DFT results

Within DFT-r2SCAN, MgY2 in No. 139 (+0.75% biaxial strain in the (100) plane) is found to have a cell parameter along the c axis of 12.71 Å, a crystallographic density D_x of 3.736 g/cm³, an average nearest-neighbour interatomic distance of 3.290 Å, a d_min(Y–first shell) of 3.290 Å, a distance from Y to its farthest first-shell neighbor of 3.876 Å and a strain along the (100) plane normal of -0.666 %.